- UCoAs2 in P4/nmm: DFT-PBEsol (remark: doubtful) electronic density of states near the Fermi level (within about 0.4 eV) 1.585 states/eV per atom, spin polarisation of the electronic states near the Fermi level 46.21 %